DFT results

Compound, Space group, System, Functional, Result
Si3C13, P2, -, r2SCAN+rVV10, enthalpy of formation 0.18 eV per atom
Al2Sr3O6, R-3c, (02-21) surface, DFT-r2SCAN, E_surf 1.19 J/m²
Sc2TeSe2, Immm, -, perturbation theory (r2SCAN), electronic relative permittivity εel provided to AMSET 9.8
BeCd3Te4, I-42m, carriers: electrons, "PBEsol, with the gap widened to HSE06's", high-frequency dielectric constant with the band gap corrected to the HSE06 value 7.5; static dielectric constant ε0 with a scissor correction to the HSE06 gap 10.8